| Compound | Space group | Method | Remark | Enthalpy of formation [eV atom⁻¹] |
|---|---|---|---|---|
| LiMoOsAl | F-43m, no. 216 | GGA-PBEsol | - | -0.3 |
| Ga5P4Sb | Cm, no. 8 | HSE | - | -0.4 |
| InAl3AsSb3 | Cm, no. 8 | r2SCAN+SOC | doubtful: it includes the strain energy of another functional's geometry | -0.3 |
| Zr4As3N | Pm-3m, no. 221 | GGA-PBEsol | - | -1.0 |
| La6BiSbO6 | Cm, no. 8 | r²SCAN | - | -3.1 |
| Rb2HfCl6 | R-3, no. 148 | MS-PBEl | doubtful: it includes the strain energy of another functional's geometry | -2.0 |
| Co6Ga4Sn3Ge | C2, no. 5 | GGA-PBEsol | doubtful: it relaxed to a cell whose proportions differ from the given one's by over 8% | -0.2 |
| Al3GaGe4Se4 | Pm | r2SCAN+D3(BJ) | - | -0.5 |
| Y4Pt6ZnPdCd4 | Cm, no. 8 | HSE | doubtful: it includes the strain energy of another functional's geometry | -0.9 |
| La4Al3InSe8 | Cm, no. 8 | TM | doubtful: it includes the strain energy of another functional's geometry | -1.4 |
| CaFeCoC2 | I-4m2, no. 119 | MACE-MPA-0 (machine-learned potential) | - | -0.1 |
| CdYCu | P-62m | r²SCAN | - | -0.3 |
| Mg2LaZn2 | I4/mmm, no. 139 | r²SCAN | - | -0.3 |
| Ir2Co | I4/mmm, no. 139 | HSE | doubtful: it includes the strain energy of another functional's geometry | 0.0 |
| NaGaO2 | I-42d | DFT-LDA | doubtful: it relaxed to a cell whose proportions differ from the given one's by over 8% | -2.2 |
| Pd3Cu5 | Cmmm, no. 65 | GGA-PBEsol | - | -0.1 |
| ScHfP2 | R-3m, no. 166 | optB86b-vdW | doubtful: it includes the strain energy of another functional's geometry | -1.5 |
| SnGe4Si | I-4m2, no. 119 | GGA-PBEsol | - | 0.1 |
| Ti6Pb2O | P-3m1 | MACE-MPA-0 (machine-learned potential) | - | -0.7 |
| Cu4Mg2SiGeSe7S | Pm | HSE | - | -0.7 |
| Bi2VSbO8 | I-4, no. 82 | optB88-vdW | doubtful: it includes the strain energy of another functional's geometry | -1.9 |
| Ca2MgRh2 | P4/mbm | TM | doubtful: it includes the strain energy of another functional's geometry | -0.2 |
| MoWGa4Sb2O16 | Immm, no. 71 | N12 | doubtful: it includes the strain energy of another functional's geometry | -1.8 |
| MnRhAs | P63mc | r²SCAN | doubtful: it includes the strain energy of another functional's geometry | -0.5 |